BN [P6_3/mmc, hexagonal], element: B, hole: whole; r2SCAN, with a whole hole; B K-edge energy at the first inflection point (full core hole): 191.0 eV; full-core-hole first-peak position in B 1s XAS: 191.4 eV; X-ray absorption cross section at the first maximum of the boron K edge in the full-core-hole approximation: 8.409 Mb; position of the boron K-edge absorption maximum in the full core-hole (FCH) approximation: 191.4 eV